Simulation summary

Crystal & Case & Functional & Remark & Result \\
\hline
the aqueous equilibrium [Hg(C2O4)(H2O)3] ⇌ [Hg(C2O4)(OH)(H2O)]⁻ + H2O + H⁺ & ligand, in any protonation state: oxalate & PBE0-D3(BJ)/SMD//B3LYP-D4 with no outer waters and a literature proton hydration energy & the same calculation in ωB97M-V/SMD missed its lab check; the method's mean absolute error on like measurements is 4.1 log units & pKa at 25 °C 0.8 \\
reaction [Ni(NH2OH)(H2O)5]²⁺ ⇌ [Ni(NH2OH)(OH)(H2O)4]⁺ + H⁺ in aqueous solution & ligand, in any protonation state: hydroxylamine & ωB97M-V/SMD//B3LYP-D4 with 12 explicit outer waters & this method missed its lab check; the method's mean absolute error on like measurements is 1.6 log units & pKa at 25 °C 6.9; standard Gibbs energy of reaction at 25 °C 39.4 kJ/mol \\